Calculations on diffusion of Zr along the Σ11 (113)[1-10] symmetric tilt GB in fcc Rh with RPBE (remark: the same calculation in r2SCAN missed its lab check) yield an activation energy including any defect formation (along [1-10]) of 2.25 eV, an activation energy including any defect formation (along [33-2]) of 2.94 eV, an activation energy in the easiest direction minus the bulk's of -0.98 eV and an activation energy in the easiest direction minus the bulk's, plus the segregation energy of -1.24 eV.

Calculations on a Cl atom (bonded to Al; accepting 3 H bonds from N; one of 2 alike) of intact adsorbed AlCl3 on AlN(10-10), with one NH2 on each top Al and one H on each top N (coverage 1.08 per nm²) with HSE06 ΔSCF on r2SCAN+rVV10 geometries (remark: its lab check passed, but had no case like this) yield a core-level Cl 2p3/2 binding energy (from the vacuum level of the adsorbate-free surface, calibrated to one measured line) of 202.12 eV.

Calculations on (CH3)3CNH2* on Mo(110) at an EtCp precoverage of 2.3 nm⁻² (1.75 nm² surface supercell) with rev-vdW-DF2 (remark: this method missed its lab check on clean surfaces) yield an adsorption energy (negative if bound) of -0.74 eV.

Calculations on a surface Zn atom (bonded to 3 O, and to P of the adsorbate; 1.4 Å below the adsorbate-free surface's top heavy atom) beside intact adsorbed PH3 on hydroxylated wz-ZnO(0001) (5.6 μ-OH nm⁻²) (adsorbed at a surface density of 0.92 × 10¹⁴ per cm²) with PBEsol ΔSCF on r2SCAN+rVV10 geometries (remark: its lab check passed, but had no case like this; the slab has an unscreened polarization field; the slab's own field lowers the top's lines by roughly 0.2 eV against the substrate's; a bond of the surface opens) yield a core-level Zn 2p3/2 binding-energy shift (relative to the substrate's own line) of 0.42 eV.